{"formula": "Fr2HgF6", "sg": "Fm-3m", "xc": "DFT (PBEsol)", "remark": "doubtful: the average over energy may be far from the value at the Fermi level itself, and can even change the other way", "density of states within about 0.4 eV of the Fermi level [states/eV per atom]": 0.614}
{"formula": "LaRh2CoGa4", "sg": "R-3m", "case": "neutral Rh_{i} center, 32-atom cell", "xc": "N12", "density of states within about 0.4 eV of the Fermi level [states/eV per atom]": 0.534}